Computed values

Formula, Case, Method, Valence band maximum below the vacuum level [eV]
frohbergite (iron ditelluride), "(101) surface plane, spin polarisation off", r²SCAN, 4.68